How well do first-principles methods describe Ag2In2GeS6 (Cc)?

Density. In the lab it is 4.6604 g/cm³ (monoclinic, calculated from X-ray cell, X-ray diffraction). Calculations give 4.747 g/cm³ with PBEsol, 4.54 g/cm³ with r2SCAN and 4.67 g/cm³ with r2SCAN+rVV10.

Band gap. In the lab it is 1.96 eV (optical gap, single crystal, 300 K, at fixed absorption level 300 cm-1, optical transmission) and 2.0 eV (optical gap, single crystal, 200 K). Calculations give 1.29 eV with r2SCAN+rVV10, 1.38 eV with r2SCAN, 2.19 eV with G0W0 with spin-orbit coupling, 1.85 eV with HSEsol, 0.58 eV with LDA, 0.99 eV with RPBE, 2.07 eV with HSE06, 0.74 eV with PBEsol, 2.38 eV with DD-r2SCANH with spin-orbit coupling and 2.54 eV with DD-RSH-CAM with spin-orbit coupling.